- *PH2 → *PH + *H on CoSi2(111) (Si-terminated): RPBE//rev-vdW-DF2 (remark: the barrier may be too low, as DFT didn't follow the whole path) activation barrier from the adsorbed reactant 0.51 eV
- the reaction AlH(CH3)Br* → Al(CH3)Br* + H* on Al-terminated Al3Ti(110): r2SCAN+rVV10//rev-vdW-DF2 (remark: the same calculation in rev-vdW-DF2 missed its lab check) activation barrier from the adsorbed reactant 0.19 eV, energy of the transition state relative to the gas-phase reactant -1.83 eV
- scission of surface-bound CH2CCH into surface-bound CH2C and CH on the Al/Sc termination of Al3Sc(111): optB88-vdW//rev-vdW-DF2 (remark: the same calculation in rev-vdW-DF2 missed its lab check) activation barrier from the adsorbed reactant 0.90 eV
- elementary step HCOO* + * → CO2* + H* on Cu(111): optB88-vdW//rev-vdW-DF2 (remark: the same calculation in rev-vdW-DF2 missed its lab check) activation barrier from the adsorbed reactant 1.14 eV
- surface dissociation step C2H4* + * → CH2CH* + H* on Co/Si-terminated CoSi(100): r2SCAN+rVV10//rev-vdW-DF2 (remark: the same calculation in rev-vdW-DF2 missed its lab check; the slab's lower magnetic state isn't used) activation barrier from the adsorbed reactant 1.05 eV, energy of the transition state relative to the gas-phase reactant -0.42 eV
- elementary step CH3CHC(O)CCHC* + * → CH2CHC(O)CCHC* + H* on Mo(110): rev-vdW-DF2 (remark: this method missed its lab check) activation barrier from the adsorbed reactant 0.34 eV
- elementary step CH3CO* + * → CH3C* + O* on Ru(10-15): RPBE//rev-vdW-DF2 activation barrier from the adsorbed reactant 0.78 eV
- the reaction SiH2OC(CH3)(CHC(CH3)(O))* → acac* + SiH2* on Ir(211), acac: acetylacetonate: rev-vdW-DF2 (remark: this method missed its lab check; a pose with a barely broken bond is lower; the saddle has no imaginary mode on a rigid slab; the barrier may be too low, as DFT didn't follow the whole path) activation barrier from the adsorbed reactant 0.67 eV
- elementary step SiHF2* + * → SiF2* + H* on Rh(211): rev-vdW-DF2 (remark: this method missed its lab check; the saddle is mainly another motion than the bond's breaking) activation barrier from the adsorbed reactant 0.03 eV
- the reaction AlHF* → AlH* + F* on Al/Rh-terminated RhAl(110): rev-vdW-DF2 (remark: this method missed its lab check; a bond is so stretched that an adsorbate may be little more than its pieces) activation barrier from the adsorbed reactant 1.41 eV
- surface dissociation step CH3CH2CH2CH3* + * → CH3CH2CH2CH2* + H* on Al/Ni-terminated NiAl(110): optB88-vdW//rev-vdW-DF2 (remark: the same calculation in rev-vdW-DF2 missed its lab check) activation barrier from the adsorbed reactant 1.46 eV, energy of the transition state relative to the gas-phase reactant 1.02 eV
- SiI2CH2CHCH2(ads) → CH2CHCH2(ads) + SiI2(ads) on NiSi2(111) with Si termination: optB88-vdW//rev-vdW-DF2 (remark: the same calculation in rev-vdW-DF2 missed its lab check; a reactant or product has no intact minimum; further bonds break past the saddle) activation barrier from the adsorbed reactant 1.02 eV
- CH3NH2* → CH3NH* + H* step on the Ni-terminated δ-Ni2Si(100) slab (axes b < a < c): rev-vdW-DF2 (remark: this method missed its lab check) activation barrier from the adsorbed reactant 1.39 eV, energy of the transition state relative to the gas-phase reactant -0.05 eV
- bond cleavage in Mo(NH2)F4* yielding Mo(NH2)F3* and F* on the Mo/N-terminated (001) facet of β-phase Mo2N: optB88-vdW//rev-vdW-DF2 (remark: the same calculation in rev-vdW-DF2 missed its lab check) activation barrier from the adsorbed reactant 0.81 eV
- the reaction AlHF* → AlH* + F* on W(110): RPBE//rev-vdW-DF2 activation barrier from the adsorbed reactant 1.38 eV
- reaction Ta((CH3)3CN)(N(CH3)2)3(NH3)* → Ta((CH3)3CN)(N(CH3)2)3* + NH3* on N-terminated ε-TaN(10-11): rev-vdW-DF2 (remark: this method missed its lab check) activation barrier from the adsorbed reactant 0.32 eV
- *AlH2 → *AlH + *H on RuAl(100) (Al-terminated): rev-vdW-DF2 (remark: this method missed its lab check) activation barrier from the adsorbed reactant 0.82 eV
- the reaction CH3NH2* → CH3NH* + H* on Si-terminated hexagonal MoSi2(10-11): r2SCAN+rVV10//rev-vdW-DF2 (remark: the same calculation in rev-vdW-DF2 missed its lab check) activation barrier from the adsorbed reactant 0.99 eV, energy of the transition state relative to the gas-phase reactant -0.45 eV
- Al–Br bond cleavage in Al(N(CH3)2)Br* to give Al(N(CH3)2)* and Br* on Al-terminated Al3Ta(110): optB88-vdW//rev-vdW-DF2 (remark: the same calculation in rev-vdW-DF2 missed its lab check; the top lies below the separated reactants or products) activation barrier from the adsorbed reactant 0.64 eV
- reaction Ru(CH3C(O)CC(CH3)O)* → Ru* + CH3C(O)CC(CH3)O* on Ru/Si-terminated CsCl-type RuSi(110): optB88-vdW//rev-vdW-DF2 (remark: the same calculation in rev-vdW-DF2 missed its lab check; the saddle has no imaginary mode on a rigid slab) activation barrier from the adsorbed reactant 0.36 eV
- the reaction Ir(CH2CHCH2)(CO)2* → Ir(CH2CHCH2)(CO)* + CO* on Si-terminated IrSi(011) (axes b < a < c): rev-vdW-DF2 (remark: this method missed its lab check; the barrier may be too low, as DFT didn't follow the whole path) activation barrier from the adsorbed reactant 0.60 eV
- reaction C2H6* → 2 CH3* on Si-terminated MnP-type RhSi(011) (axes b < a < c): optB88-vdW//rev-vdW-DF2 (remark: the same calculation in rev-vdW-DF2 missed its lab check) activation barrier from the adsorbed reactant 2.26 eV, energy of the transition state relative to the gas-phase reactant 1.93 eV
- reaction Al(N(CH3)2)3I* → Al(N(CH3)2)2I* + N(CH3)2* on Al-terminated γ-TiAl(110): rev-vdW-DF2 (remark: this method missed its lab check) activation barrier from the adsorbed reactant 0.56 eV
- the reaction CH3CH(CH2)CH3* → CH3C(CH2)CH3* + H* on Al/Ir-terminated IrAl(110): r2SCAN+rVV10//rev-vdW-DF2 (remark: the same calculation in rev-vdW-DF2 missed its lab check) activation barrier from the adsorbed reactant 0.48 eV